When a Zn atom (bonded to 4 O; 3.13 Å from the defect) at interstitial H (charge +1; as a hydroxyl; nearest metals Ga at 2.4 Å, Ga at 2.4 Å, Ga at 2.6 Å, Ga at 2.9 Å and Ga at 2.9 Å) in a-Ga-Zn-O (cation ratio Ga:Zn = 2:1) is calculated with LAK on r2SCAN geometries (remark: such values missed their lab check; a learned potential made the glass; includes a lasting rearrangement of the glass), the ⁶⁷Zn quadrupole coupling constant (C_Q) is -36.0 MHz.
We ran rev-vdW-DF2 on CH3O* on Ir(111) at an acac precoverage of 1.9 nm⁻² (1.61 nm² cell, acac: acetylacetonate) and found that its nearest surface Ir distance from adsorbate O is 2.00 angstrom, its C-H bond length of the adsorbed species is 1.11 angstrom and its C-O bond length of the adsorbed species is 1.40 angstrom.
When an O atom (bonded to C; one of 3 alike) of intact adsorbed dicobalt hexacarbonyl tert-butylacetylene on bare α-Al2O3(0001) (coverage 0.73 per nm²) is calculated with HSE06 ΔSCF on r2SCAN+rVV10 geometries (remark: its lab check passed, but had no case like this; a bond of the surface opens; less sure, as electrons probably drifted into a level that the hole pulls down), the E_B(O 1s) (adsorbate-free surface E_vac = 0, calibrated to one experimental line) is 539.64 eV and the E_B(O 1s) − E_B(substrate O 1s) is 4.41 eV.
When gaseous TeS (name: tellurium monosulfide) is calculated with binary-encounter-Bethe (BEB) theory on G0W0 levels//ωB97X-D3(BJ) (remark: not checked against measurements), the peak position of the electron-impact ionization cross section is 53 eV.